DFT results

The reaction Si-H* + Si2H6 → Si-SiH3* + SiH4 (ligand exchange on a hydrogen-ended surface) on Si(100)-(2×1) with a monolayer of hydrogen (one H on every dimerized Si) (1.18 nm² cell) was studied in HSE06-D3(BJ)//r2SCAN+rVV10 with a CCSD(T) cluster correction (remark: not checked against measurements), where its E_ads before reaction (negative = bound) equals -0.49 eV, its reaction energy from separated reactants to separated products equals -0.40 eV, its ΔE (separated reactants → adsorbed products, before desorption) equals -0.58 eV and its E_des of the gas-phase product equals 0.19 eV. The etch step (*O)3SiF + COF2(g) → (*O)2SiF2 + *OCOF (COF2 breaking the Si-O back bond) on α-cristobalite SiO₂(101) slab terminated with F at an areal density of 4.9 nm⁻² (1.63 nm² cell) was studied in rev-vdW-DF2//r2SCAN+rVV10 (remark: not checked against measurements), where its E_ads of the reactant (negative if bound) equals -0.24 eV, its relative energy of the product (separated reactants = 0) equals 0.34 eV and its reaction energy from separated reactants to product at the most favorable site found equals 0.28 eV. Within rev-vdW-DF2//r2SCAN+rVV10, the reaction O-H* + ZnMe2 → O-ZnMe* + CH4 (first ligand exchange) on wurtzite-phase ZnO(0001) ALD starting surface with 5.6 bridging hydroxyls (OH) per nm² (1.08 nm² cell) (remark: not checked against measurements; the polar slab has an unscreened field) is found to have a reactant adsorption energy (negative if bound) of -0.72 eV, a reaction energy from separated reactants to separated products of -1.19 eV, a reaction energy ΔE, separated reactants → adsorbed products (before desorption) of -1.36 eV and a desorption energy of the gas-phase product of 0.17 eV. Within ωB97M-V//r2SCAN+rVV10, the etch step (*Ge)2GeCl2 + Cl2(g) → (*Ge)GeCl3 + *GeCl (Cl2 breaking the Ge-Ge back bond; once the site has reacted with 1 Cl2) on Si0.5Ge0.5(100)-(2×1), with one Cl on each dimer atom (at a site where one Ge atom starts bonded to Cl at 2.14, Cl at 2.25, Ge at 2.43, Ge at 2.53 Å, 1.22 nm² cell) (remark: not checked against measurements; includes the strain of a crowded layer; one random arrangement of the alloy) is found to have a reactant adsorption energy before reaction (negative means binding) of -0.19 eV and an energy of reaction, separated reactants to product of -2.43 eV. Within r2SCAN+rVV10, the etch step CH3Cl(g) → CH3 (on 2 Cu) + Cl (on 4 Cu) (CH3Cl breaking its C-Cl bond) on bare Cu(100) (1.01 nm² cell) (remark: not checked against measurements) is found to have a reactant adsorption energy before reaction (negative means binding) of -0.52 eV and an energy of reaction, separated reactants to product of -1.91 eV. Within HSE06-D3(BJ)//r2SCAN+rVV10, the ligand transfer F* + SiCl4 → Cl* + SiFCl3, which hands Cl to a top Si atom (originally bonded to 3 N and 1 F) on β-Si3N4(0001) with 6.0 F and 6.0 NH per nm² (1.50 nm² cell) (remark: not checked against measurements) is found to have a reactant adsorption energy before reaction (negative means binding) of -0.46 eV, a reaction energy from the separated reactants to the separated products of 0.05 eV, a reaction energy before product desorption, relative to the separated reactants of -0.42 eV and a desorption energy of the volatile product of 0.47 eV. The reaction Ge-H* + SiH3(NiPr2) → Ge-SiH3* + HNiPr2 (ligand exchange on a hydrogen-ended surface) on Ge(100)-(2×1) with H-Ge-Ge-H surface dimers (1.28 nm² cell) was studied in r2SCAN+rVV10 (remark: not checked against measurements), where its reactant adsorption energy (negative if bound) equals -0.46 eV, its reaction energy from separated reactants to separated products equals -0.15 eV, its reaction energy ΔE, separated reactants → adsorbed products (before desorption) equals -0.40 eV and its desorption energy of the gas-phase product equals 0.25 eV. The reaction MeOH → OMe* + H* (dissociative adsorption) on 0.25 ML O(hcp)/Ru(0001) in the (2×2) phase (1.01 nm² cell) was studied in rev-vdW-DF2//r2SCAN+rVV10 (remark: not checked against measurements), where its reactant adsorption energy (negative if bound) equals -0.97 eV, its product energy referenced to the separated reactants equals -0.31 eV and its reaction energy at the most stable site found, from separated reactants to product equals -0.91 eV.